Calculated properties

GeBiSbSe₄ in R3m, No. 160, freestanding sheet, 1 layer thick / rSCAN (remark: doubtful) / E_vac − E_CBM: 4.9 eV
ilmenite-type magnesium metagermanate(0001) slab, thickness t = 4.6 Å / LDA / E_vac − E_CBM: 2.2 eV
NaLiSiH₆(110) slab in F4̄3m, No. 216, thickness t = 10.0 Å / HSE06@PBE / E_vac − E_CBM: 2.6 eV
CaH2 in Fm-3m, (110) surface, 22.8 Å film / HSE / E_vac − E_CBM: 1.8 eV